Calculated properties

At the PBEsol0 level, monoclinic Ge1 Hf2 N8 Si2 Zr1 in C2 (remark: doubtful: it includes the strain energy of another functional's geometry) shows a mixing enthalpy with respect to I212121 HfGeSiN4 and I212121 HfZrSiN4 of 43.46 meV/atom.